GdZnIn [P6_3/mmc]
functional: r2SCAN
energy of formation: -0.53 eV per atom